Calculated properties

When an As dopant on a Ge site (AsGe) in Hf2Ti2GeSi7 (space group C2, No. 5) (substituted fraction x = 1/4) is calculated with rev-vdW-DF2 (remark: doubtful: it includes the strain energy of another functional's geometry), the ΔE_sub is -0.35 eV.

When Na2AlScSe4 (space group P2/m) is calculated with HSE06, the atomic volume is 22.1 A^3/atom.

We ran r2SCAN on the (101) surface of YbPb (space group P4/mmm, No. 123) (13.8 Å thin film) (remark: doubtful) and found that its density of states N(E) averaged over approximately EF ± 0.2 eV is 1.432 states/eV per atom.

When the (11-20) surface of NbIrCo (space group P63/mmc) (8.4 Å film) is calculated with r2SCAN, the density of states N(E) averaged over approximately EF ± 0.2 eV is 0.830 states/eV per atom.